H-covered (11-20) surface of 4H-SiC, reaction H* → H(g) (desorption of a radical) at a surface Si atom, 1.07 nm² cell; r2SCAN+rVV10 (remark: not checked against measurements); ΔE_des 3.91 eV
otherwise H-covered 4H-SiC(11-20), reaction Cl* → Cl(g) (desorption of a radical) at a surface Si atom, a neighbouring C bears H, 1.07 nm² cell; rev-vdW-DF2//r2SCAN+rVV10 (remark: not checked against measurements); ΔE_des 4.79 eV
otherwise clean GaAs(001)-β2(2×4), reaction Cl* → Cl(g) (desorption of a radical) at a surface Ga atom at the trench's edge, a neighbouring As bears nothing, 2.55 nm² cell; HSE06-D3(BJ)//r2SCAN+rVV10 (remark: not checked against measurements; a carrier lies partly on the slab's underside; its electronic state is in doubt); ΔE_des 2.69 eV
H/GaN(000-1), reaction H* → H(g) (desorption of a radical) at a surface N atom, H on three top atoms in four, 1.05 nm² cell; r2SCAN+rVV10 (remark: not checked against measurements); ΔE_des 4.72 eV
In0.5Ga0.5P(001)-(2×2), H-covered, reaction H* → H(g) (desorption of a radical) at a surface P atom, one H on each dimer, 1.28 nm² cell; HSE06-D3(BJ)//r2SCAN+rVV10 (remark: not checked against measurements; one random arrangement of the alloy); ΔE_des 3.38 eV
InP(001)-(2×2), H-covered, reaction H* → H(g) (desorption of a radical) at a surface P atom, one H on each dimer, 1.39 nm² cell; RPBE//r2SCAN+rVV10 (remark: not checked against measurements); ΔE_des 3.18 eV
H-covered diamond(111), reaction H* → H(g) (desorption of a radical) at a surface C atom, 0.88 nm² cell; RPBE//r2SCAN+rVV10 (remark: not checked against measurements); ΔE_des 4.22 eV
otherwise clean GaAs(001) with the β2(2×4) reconstruction, reaction C2H5* → C2H5(g) (desorption of a radical) at a surface Ga atom at the trench's edge, a neighbouring As bears nothing, 2.55 nm² cell; RPBE//r2SCAN+rVV10 (remark: not checked against measurements); ΔE_des 0.91 eV
otherwise clean GaSb(110) surface, reaction H* → H(g) (desorption of a radical) at a surface Ga atom, a neighbouring Sb bears nothing, 1.58 nm² cell; HSE06-D3(BJ)//r2SCAN+rVV10 (remark: not checked against measurements; its electronic state is in doubt); ΔE_des 1.55 eV
InN(0001)-2x2 (N adatoms, otherwise H-covered), reaction CH3* → CH3(g) (desorption of a radical) at a surface N adatom, a neighbouring In bears H, 1.30 nm² cell; rev-vdW-DF2//r2SCAN+rVV10 (remark: not checked against measurements); ΔE_des 3.85 eV
otherwise clean AlAs(110) surface, reaction CH3* → CH3(g) (desorption of a radical) at a surface Al atom, a neighbouring As bears nothing, 1.36 nm² cell; RPBE//r2SCAN+rVV10 (remark: not checked against measurements); ΔE_des 1.20 eV
H-covered 2×2 AlN(0001) with adsorbed N adatoms, reaction H* → H(g) (desorption of a radical) at a surface N adatom, 1.00 nm² cell; HSE06-D3(BJ)//r2SCAN+rVV10 (remark: not checked against measurements); ΔE_des 5.18 eV
H-covered GaP(001)-2×2, reaction H* → H(g) (desorption of a radical) at a surface P atom, one H on each dimer, 1.18 nm² cell; RPBE//r2SCAN+rVV10 (remark: not checked against measurements); ΔE_des 3.25 eV